4H-SiC (P63mc), Ge on Si's site next to O on C's site, in its lowest form at each charge by HSE06 (remark: not checked against measurements) => V_rel (q = 0) 5.0 Å^3, formation energy sensitivity to equibiaxial tensile strain in the (001) plane for the defect with charge 0, ∂E_form/∂ε -91 meV/%, rate of change of the formation energy with uniaxial-stress tensile strain along [100], q = 0, lowest value over orientations -112 meV/%, highest slope of formation energy vs. tensile strain among defect orientations, uniaxial stress along [100], charge 0 95 meV/%